When Ca6Sc4Mg19 (space group F-43m) is calculated with r2SCAN, the formation energy is -0.01 eV per atom. When Ag1 Pd1 Te4 (space group No. 164) is calculated with optB86b-vdW, the formation energy is -0.14 eV per atom. We ran r2SCAN on ZrPtGe (space group P-6m2) and found that its formation energy is -0.70 eV per atom. We ran r2SCAN+rVV10 on Pd1 S1 Te1 (space group No. 156) and found that its formation energy is -0.29 eV per atom. When Cs9 Sb1 Te3 (space group No. 221) is calculated with r2SCAN+rVV10, the formation energy is -1.00 eV per atom. We ran r2SCAN+U on In1 Nb1 O6 W1 (space group No. 46) and found that its formation energy is -2.32 eV per atom. In the lab, YAlO3 (perovskite, Pnma) shows a formation enthalpy of -1813.4 kJ/mol (298 K). When yttrium monoaluminate (YAlO3) (space group No. 185) is calculated with r2SCAN, the formation energy is -3.55 eV per atom. We ran r2SCAN on Al1 Os2 Ta1 (space group No. 225) and found that its formation energy is -0.65 eV per atom. When Ge1 Os2 V1 (space group No. 225) is calculated with r2SCAN+rVV10, the formation energy is -0.13 eV per atom. When Mn5Sc3Ti4O16 (space group Pm) is calculated with r2SCAN, the formation energy is -2.92 eV per atom. We ran r2SCAN+U on Ca5 Co2 O24 Se8 Tl1 (space group No. 13) and found that its formation energy is -1.71 eV per atom. We ran HSE06 on Hf3 N3 O9 Sc5 (space group No. 148) and found that its formation energy is -3.20 eV per atom. We ran r2SCAN+U on Ir1 Mo4 O16 Sc3 (space group No. 71) and found that its formation energy is -2.48 eV per atom. We ran r2SCAN on Al1 Lu1 Sc1 (space group No. 99) and found that its formation energy is -0.29 eV per atom. We ran r2SCAN on Co1 Ga2 Nb5 (space group No. 140) and found that its formation energy is -0.28 eV per atom. We ran r2SCAN+rVV10 on C1 In2 Nb2 (space group No. 164) and found that its formation energy is -0.32 eV per atom. When La6 N6 O3 Si2 (space group No. 2) is calculated with r2SCAN+rVV10, the formation energy is -2.18 eV per atom. We ran r2SCAN on Cu1 Mg10 Si1 Y2 (space group No. 129) and found that its formation energy is -0.14 eV per atom. We ran r2SCAN on La2 O9 Ti3 (space group No. 8) and found that its formation energy is -3.55 eV per atom. When Cd5 Cl1 H1 O1 S5 Zn1 (space group No. 11) is calculated with HSE06+D3, the formation energy is -0.88 eV per atom. We ran r2SCAN on Ni3Pt6AuB (space group Cmcm) and found that its formation energy is -0.04 eV per atom. We ran r2SCAN on As1 Pb1 Pd5 (space group No. 123) and found that its formation energy is -0.37 eV per atom. When CuSi17As3 (space group Pm) is calculated with r2SCAN, the formation energy is 0.03 eV per atom. Experimentally, NaBF4 (Cmcm) has a formation enthalpy of -1774 kJ/mol (single crystal, 298 K). We ran r2SCAN on sodium borofluoride (NaBF4) (space group No. 82) and found that its formation energy is -3.13 eV per atom.